Ni3Ag3O4 (R-3m); DFT-PBEsol (remark: doubtful; without LO-TO splitting); maximum zone-center phonon frequency (no LO-TO splitting) 696 cm⁻¹
ordered In0.4Al0.6P (I-4m2); GFN1-xTB (tight binding) (remark: without LO-TO splitting); maximum zone-center phonon frequency (no LO-TO splitting) 386 cm⁻¹
Ru2LaSi2N (I4/mmm), uniaxially strained by -1.5% along [110]; PET-OMat-S (machine-learned potential) (remark: without LO-TO splitting); maximum zone-center phonon frequency (no LO-TO splitting) 951 cm⁻¹
Ge5C (P21), uniaxially strained by +1.5% along [010]; DFT-PBEsol (remark: without LO-TO splitting); maximum zone-center phonon frequency (no LO-TO splitting) 545 cm⁻¹
ordered Cd0.25Hg0.75O (Pm); PET-MAD-S 1.6+D3(BJ) (machine-learned potential) (remark: without LO-TO splitting); maximum zone-center phonon frequency (no LO-TO splitting) 587 cm⁻¹
Bi2O2Se (I4/mmm); SevenNet-0 (machine-learned potential) (remark: without LO-TO splitting); maximum zone-center phonon frequency (no LO-TO splitting) 396 cm⁻¹
AuZr2As4 (P-4m2), same cell size and shape as Zr2CuAs4; DFT-PBEsol (remark: without LO-TO splitting); maximum zone-center phonon frequency (no LO-TO splitting) 249 cm⁻¹
GaYF6 (Fm-3m); DFT-PBEsol (remark: without LO-TO splitting); maximum zone-center phonon frequency (no LO-TO splitting) 638 cm⁻¹
SnIrTiLi (F-43m); DFT (LDA) (remark: without LO-TO splitting); maximum zone-center phonon frequency (no LO-TO splitting) 425 cm⁻¹
CdAgPdHf (F-43m); DFT-PBEsol (remark: without LO-TO splitting); maximum zone-center phonon frequency (no LO-TO splitting) 155 cm⁻¹
PdAgC2 (P63/mmc); DFT-HSE06 (remark: without LO-TO splitting); maximum zone-center phonon frequency (no LO-TO splitting) 682 cm⁻¹
ZnHgBe2Se4 (Cm), [100], [010] shear strain component = +5.4%; DFT-PBEsol (remark: without LO-TO splitting); maximum zone-center phonon frequency (no LO-TO splitting) 509 cm⁻¹
Bi2HfBa (R-3m); PET-OMat-S (machine-learned potential) (remark: without LO-TO splitting); maximum zone-center phonon frequency (no LO-TO splitting) 121 cm⁻¹
Ti4SiO (P2/m); DFT-HSE06 (remark: without LO-TO splitting); maximum zone-center phonon frequency (no LO-TO splitting) 634 cm⁻¹
BeAg2TiSe4 (I-4), at 1 GPa; SevenNet-0 (machine-learned potential) (remark: without LO-TO splitting); maximum zone-center phonon frequency (no LO-TO splitting) 461 cm⁻¹
ordered Hf0.5Zr0.5Mo2 (F-43m), same cell size and shape as HfZrCo4; DFT-r2SCAN (remark: without LO-TO splitting); maximum zone-center phonon frequency (no LO-TO splitting) 550 cm⁻¹